First-principles data

At the HSE06 hybrid DFT level, the (10-10) surface plane of rhombohedral GaF3 (5.8 Å film) shows a calculated band gap of 6.61 eV. In experiments on bulk GaF3 (R-3c), the band gap is 9.8 eV.